theta-Al2O3, interstitial Ta (Ta_i) diffusion, path: the lowest for long-range travel along one line, charge +2 by HSE06 (remark: not checked against measurements) -> migration barrier Em 1.85 eV